[RPBE on rescaled rev-vdW-DF2 geometries] W in place of one Ru atom in the top plane of the Al/Ru-terminated RuAl(110) surface (remark: the same calculation in rev-vdW-DF2 missed its lab check on pure metals): substitution energy (W taken from solid W, Ru returned to solid Ru) = 0.98 eV, segregation energy (from the like site 4.2 Å deep, negative if this site is favored) = -0.28 eV
[r2SCAN+rVV10] MeOH adsorbed on bare Ge(100), with buckled dimers (p(2×2)), undissociated, 0.78 molecules/nm²: net Bader charge on the adsorbate = 0.04 e, vacuum level shift on adsorption = -0.51 eV
[HSE06] oxygen vacancy (V_O) close to the interface between amorphous HfO₂ and amorphous In₃GaZn₂O₈, 2.9 Å into the amorphous In3GaZn2O8 from interface 1, total charge 0, reaction: the O vacancy + H2 → 2 H on its cations (remark: one path at one site in one model; the reactants have a lower arrangement; not checked against measurements): energy of the initial state relative to the neutral site alone and H2 in the gas = 1.03 eV
[r2SCAN-D4//ωB97X-D3(BJ)] gas-phase reaction Al(CH3CH(CH3)O)(CH3)2 + Si(OCH3)(OSiH3)3 → Al(OSi(OSiH3)3)(CH3)2 + CH3CH(CH3)OCH3, second reactant: a molecular model of a methoxy group; surface modeled: silica (remark: not checked against measurements; the new group bends back onto the metal, which a surface may not allow): reaction enthalpy at 298 K = -47.8 kJ/mol